Formula  Symmetry  Method  Volume [Å³/atom]
SnCu4Pd  F-43m  r²SCAN  13.6